First-principles data

We ran HSE06 on r2SCAN geometries on an O atom (bonded to 2 In and 2 Zn; to 3 In and 1 Zn without the defect; 2.99 Å from the defect) at an O vacancy holding one H (charge +1; as H on metal; the missing O was bonded to 4 Zn; nearest metals Zn at 2.1 Å, Zn at 2.3 Å, Zn at 2.4 Å, Zn at 2.6 Å and Zn at 3.3 Å) in a-In–Ga–Zn–O with cation ratio In:Ga:Zn = 1:1:4 (remark: such values missed their lab check; a learned potential made the glass; includes a lasting rearrangement of the glass) and found that its ¹⁷O quadrupolar coupling constant C_Q is -2.22 MHz.

When an adlayer of Cp on Rh(211) (1.78 nm² cell) is calculated with r2SCAN+rVV10//rev-vdW-DF2 (remark: not checked against measurements; the slab's lower magnetic state isn't used), the integral formation energy per adsorbate at 3.9 nm⁻², CH4(g)/H2(g) references is 4.92 eV and the integral formation energy per adsorbate at 4.5 nm⁻², CH4(g)/H2(g) references is 5.21 eV.

We ran r2SCAN+rVV10 on vacancy-compensated La-doped Pca2₁ ZrO2, La on 6.25% of cation sites and vacancies on 1.56% of O sites ((111) film, 0% biaxial strain, one Zr30La2O63 SQS) (remark: not checked against measurements) and found that its a-axis lattice constant is 5.297 Å, its lattice constant b is 5.088 Å and its lattice parameter c is 5.134 Å.

When a shorted capacitor of wurtzite Al0.67Sc0.33N (0001) on Ti-ended TiN(111) and under Al(111) (8 cation planes thick, ordered alloy with zigzag chains of the rarer cation, rock-salt TiN and fcc Al strained to fit the film, abrupt single-domain model, polarized toward the top interface, planes counted from the interface that the polarization points away from) is calculated with r2SCAN+rVV10 (remark: not checked against measurements; the bottom electrode is strained by up to 5.6%), the polar cation–anion offset (out of plane, cation plane no. 1) is 0.62 Å, the polar cation–anion offset (out of plane, cation plane no. 2) is 0.51 Å, the polar cation–anion offset (out of plane, cation plane no. 3) is 0.52 Å, the polar cation–anion offset (out of plane, cation plane no. 4) is 0.52 Å, the polar cation–anion offset (out of plane, cation plane no. 5) is 0.52 Å and the polar cation–anion offset (out of plane, cation plane no. 6) is 0.52 Å.

We ran r²SCAN on an extra Ir atom in organosilicate glass (SiCOH) with two methyl groups to three Si (charge +1, mean over cells) (remark: the glass is a bond-switching model) and found that its Ir Bader charge, initial configuration of migration is 0.08 e, its total magnetization at the starting point of the migration path is 0 Bohr magnetons, its minimum Ir–neighbour separation at the beginning of the migration path is 1.55 Å and its elastic strain energy of the glass network at the start of migration is 8.36 eV.

When an ordered monolayer of the phosphonic acid C12H27O3P (R-PO(OH)2 → RPO3H* + ½ H2, R = dodecyl) on adsorbate-free Cu(100) surface (grafting density 3.94 molecules/nm², 1 per simulation cell) is calculated with optB88-vdW on rev-vdW-DF2 geometries (remark: not checked against measurements; noisy by about 0.05 eV), the work function of the surface without the monolayer is 4.87 eV.

When a Cl atom (bonded to 3 Co of the surface) of reacted SiMe3Cl (split into C2H6Si (on Co), CH3 (on Co) and Cl (on Co)) on bare Co(0001) slab (coverage 1.19 × 10¹⁴ cm⁻²) is calculated with RPBE ΔSCF on r2SCAN+rVV10 geometries (remark: not checked against measurements; other products may be lower), the core-level Cl 2p3/2 binding-energy shift (relative to Cl bonded to Si in gaseous SiMe3Cl, after adding the adsorbate-free surface's work function) is -1.73 eV.

We ran r2SCAN+rVV10 on the reaction B-N + HF → B-F + H-N of one molecule with one B-N bond in amorphous sp²-bonded BN (at one 1.48 Å bond picked for a low transition state, with the attacked B bonded to 3 N, and the leaving N to 3 B at angles of 102° and 143° to the bond) (remark: the glass is a bond-switching model; other bonds change too) and found that its zero-point energy correction to the reaction energy (relative to the free gas and the empty glass) is 0.15 eV.

We ran r²SCAN on a Zn atom (bonded to 4 O at 1.92 to 2.12 Å) in melt-quenched amorphous InGaZnO4 (quench rate 270 K/ps) (no defects, quench #5) (remark: such values missed their lab check; a learned potential made the glass) and found that its zinc-67 quadrupolar coupling C_Q is 25.0 MHz and its quadrupole asymmetry parameter η is 0.55.

When the reaction Al(CH3CH(CH2)CH3)(CH3CH(CH3)O)* → Al(CH3CH(CH3)O)* + CH3CH(CH2)CH3* on Al-terminated Al3Ti(110) is calculated with optB88-vdW//rev-vdW-DF2 (remark: this method puts whole depositions too far uphill), the reaction energy with each species adsorbed separately is 1.03 eV.

We ran r²SCAN on C on the O site next to C on the O site (C_O–C_O) in monoclinic Ga2O3 (net charge -2, at the O lattice position having 3 Ga atoms 1.84 to 1.94 Å away) and found that its ⟨q_Bader⟩ over 4 Ga atoms at 2.3 Å from the defect centre is 1.65 e, its ⟨q_Bader⟩ over 2 Ga atoms at 2.4 Å from the defect centre is 1.74 e, its ⟨q_Bader⟩ over 4 O atoms at 2.8 Å from the defect centre is -1.32 e and its ⟨q_Bader⟩ over 4 O atoms at 3.4 Å from the defect centre is -1.31 e.

When H interstitial in amorphous In-Ga-Zn-O (In:Ga:Zn = 3:1:1) (168-atom model no. 3, EF = E_CBM, chemical potential from ½H2) is calculated with HSE (remark: a learned potential made the glass; not checked against measurements), the minimum formation energy among the sites for charge +1 is -1.35 eV and the formation energy E_f at the most favorable site for charge -1, with the -1 state restricted to the hydride is 1.20 eV.

We ran binary-encounter-Bethe (BEB) theory on Hartree-Fock orbitals with an ωB97M-V threshold on gaseous CF3COF (name: trifluoroacetyl fluoride) and found that its peak total electron-impact ionisation cross-section is 7.41 Å².

When the etch step (*O)2(*SiH)SiH + H(g) → (*O)2SiH2 + *SiH• (H• breaking the Si-Si dimer bond; O inserted in two of its back bonds) on (2×1) Si(100) with H on every dimer atom, one each (1.18 nm² supercell) is calculated with r2SCAN+rVV10 (remark: not checked against measurements), the reaction energy relative to the separated reactants is -1.52 eV.

We ran r2SCAN+rVV10 with PBEsol's Born charges and ε∞ on orthorhombic O3PrSc and found that its εs (at 0 K) is 24.1.

When one N atom replacing one O atom in amorphous In-Ga-Zn oxide (In:Ga:Zn atomic ratio 5:1:3) (charge +1, as N bonded to an O, with O bonded to In at 2.22 Å, In at 2.26 Å, Zn at 2.37 Å, and N bonded to Ga at 1.87 Å, Zn at 1.93 Å, In at 2.24 Å) is calculated with r²SCAN (remark: a learned potential made the glass), the interatomic distance of the O–N bond is 1.533 Å, the highest harmonic vibrational frequency of the defect atoms (host fixed) is 780 cm-1, the Bader partial charge on that oxygen is -0.90 e and the Bader partial charge on that nitrogen is -0.93 e.

We ran transition-state theory on ωB97M-V//r2SCAN+rVV10 on tetrakis(ethylmethylamido)hafnium adsorbed on a full inhibitor layer of bis(dimethylamino)dimethylsilane (bound by SiMe2(NMe2)2 + H* → SiC4H12N* + C2H7N; 2.1 per nm²), less one molecule per cell, on a-SiO2 with a surface OH coverage of 4.1 per nm² (surface cell area 1.45 nm²) (remark: not checked against measurements; one patch of a glass that a learned potential made; the reference layer relaxed to a lower form; the slab has a lower form; with estimated vibrations) and found that its Arrhenius E_des for intact molecular desorption at 250 °C is 0.89 eV, its base-10 logarithm of the rate constant for desorption of the intact molecule in s⁻¹ at 150 °C is 9.8 and its base-10 logarithm of the rate constant for desorption of the intact molecule in s⁻¹ at 250 °C is 11.9.

When the reaction AcOH → OAc* + H* (by O-H scission; AcOH = acetic acid) on a-HfO2 with a surface OH coverage of 6.7 per nm² (1.19 nm² supercell, gas pressure 10 Pa) is calculated with transition-state theory on rev-vdW-DF2//r2SCAN+rVV10 (remark: this method missed its lab check on sticking probabilities; no saddle was found; one patch of a glass that a learned potential made; other bonds change too; the product can fall back, so it assumes a further step that takes 1 s), the common logarithm of the net per-site reaction rate in s⁻¹ at 150 °C, competition from other reactions ignored is 1.5, the common logarithm of the net per-site reaction rate in s⁻¹ at 250 °C, competition from other reactions ignored is -1.3, the common logarithm of the net per-site reaction rate in s⁻¹ at 350 °C, competition from other reactions ignored is -3.3 and the common logarithm of the net per-site reaction rate in s⁻¹ at 450 °C, competition from other reactions ignored is -4.6.

When gaseous CH3CICH3 is calculated with ωB97M-V//ωB97X-D3(BJ) (remark: not checked against measurements), the EA_ad is 0.87 eV.

When P on the Al site (P_Al) in 2H-AlN (charge state -2, P relaxed off-center) is calculated with HSE, the on-site spring constant k_min of phosphorus in the most compliant direction is 12.5 eV/Å², the middle eigenvalue of the on-site force-constant matrix of P is 15.0 eV/Å² and the largest eigenvalue of the on-site force-constant matrix of P is 19.1 eV/Å².

When the Ba–Pt pair (neutral atoms, isolated) (most stable electronic state found, E = 0 for the dissociated atoms) is calculated with scalar-relativistic ωB97M-V (remark: not checked against measurements; lacks spin-orbit coupling, which matters here), the potential energy of interaction with the atoms 2 Å apart is -1.223 eV and the potential energy of interaction with the atoms 2.2 Å apart is -3.240 eV.

We ran r2SCAN+rVV10 on an orthorhombic (Pca2_1) Hf0.5Zr0.5O2(001) ferroelectric capacitor with O-terminated IrO2(100) electrodes at zero bias (8 cation planes thick, ordered alloy, rutile IrO2 strained to fit the film, abrupt single-domain model, polarization counted from cubic fluorite, polarized from bottom to top, with one O vacancy in the outermost layer at the top interface, one per 79 Å², neutral cell, planes counted from the interface that the polarization points away from) (remark: not checked against measurements; the film became distorted at an interface) and found that its polar cation–anion offset (out of plane, cation plane no. 2) is 0.08 Å, its polar cation–anion offset (out of plane, cation plane no. 3) is 0.17 Å, its polar cation–anion offset (out of plane, cation plane no. 4) is 0.17 Å, its polar cation–anion offset (out of plane, cation plane no. 5) is 0.17 Å, its polar cation–anion offset (out of plane, cation plane no. 6) is 0.17 Å and its polar cation–anion offset (out of plane, cation plane no. 7) is 0.16 Å.

When titanium-doped HfO2, monoclinic P21/c polymorph, 6.25% cation-site doping (coherent with the (001) plane of the polar phase at +1% biaxial strain, in its own most stable orientation, one SQS supercell (Hf30Ti2O64)) is calculated with r2SCAN+rVV10 (remark: not checked against measurements), the short lattice constant of the pseudocubic cell is 5.048 Å, the bpc (apc ≤ bpc ≤ cpc) is 5.190 Å and the longest cell edge in the pseudocubic setting is 5.274 Å.

When cubic AsGa (F-43m, No. 216) ((110) biaxial tension, equal in-plane strains, zero out-of-plane normal stress) is calculated with r²SCAN, the ΔV/V0 at 0.8% biaxial strain is 1.2 %, the ΔV/V0 at 2% biaxial strain is 3.1 %, the ΔV/V0 at 4% biaxial strain is 6.4 %, the ΔV/V0 at 6% biaxial strain is 9.9 %, the ΔV/V0 at 8% biaxial strain is 13.5 % and the ΔV/V0 at 10% biaxial strain is 17.2 %.